| Formula | Space group | System | Method | Remark | Defect formation energy [eV] |
|---|---|---|---|---|---|
| fluorite-type CoSi2 | Fm-3m | neutral N interstitial, 24-atom cell, Co-rich | DFT (PBE) | doubtful: it includes the strain energy of another functional's geometry | 1.80 |
| rhombohedral Bi3Sb5 | R3m, #160 | neutral Sb-on-Bi antisite defect, Bi-rich case, periodic cell with 32 atoms | DFT (PBE) | - | 0.03 |
| trigonal MgCd2ZnO4 | P3m1, #156 | neutral O vacancy defect (next to 1 Cd and 3 Mg), 32-site supercell, all Δμ = 0 relative to the elemental phases | DFT (PBEsol) | - | 4.36 |
| monoclinic In6As5Sb | Pm, #6 | neutral In vacancy defect (site 3 of 6), 24-site supercell, all Δμ = 0 relative to the elemental phases | BLYP+D3 | doubtful: it includes the strain energy of another functional's geometry | 2.75 |
| tetragonal Cu4NH | P-42m, #111 | neutral Li in an interstitial position, in-plane strain: +1.2% biaxial, plane: (001), cell size: 24 atoms, μ_i = μ_i(pure element) | DFT-LDA | doubtful: it includes the strain energy of another functional's geometry | -0.93 |
| D022 titanium trialuminide | I4/mmm, #139 | neutral Al vacancy defect (site 2 of 2), Al-rich case, periodic cell with 36 atoms | DFT (r2SCAN) | - | 2.78 |
| tetragonal In3PAs2 | I-4m2, #119 | neutral native As interstitial, in-plane strain: -1.5% biaxial, plane: (001), cell size: 30 atoms, μ_i = μ_i(pure element) | SevenNet-0+D3(BJ) (machine-learned potential) | - | 2.03 |
| tetragonal HfNbC2 | P4/mmm, #123 | neutral Nb-on-Hf antisite defect, 32-site supercell, all Δμ = 0 relative to the elemental phases | DFT (PBEsol) | - | 0.73 |
| rhombohedral TiSn3S8 | R-3m, #166 | neutral native Ti interstitial, 24-site supercell, all Δμ = 0 relative to the elemental phases | SCAN | doubtful: it includes the strain energy of another functional's geometry | -2.26 |
| SnSi2O6 | C2 | neutral Si-on-Sn antisite, 36-atom cell, from the pure elements | DFT (PBE) | - | -4.22 |
| hexagonal InGaSe2 | P-6m2, #187 | neutral H in an interstitial position, 32-site supercell, all Δμ = 0 relative to the elemental phases | PBE+D3(BJ) | doubtful | 1.17 |
| rhombohedral MgZn4O5 | R3m, #160 | neutral O vacancy defect (site 4 of 5), 30-site supercell, all Δμ = 0 relative to the elemental phases | DFT (PBE) | - | 3.70 |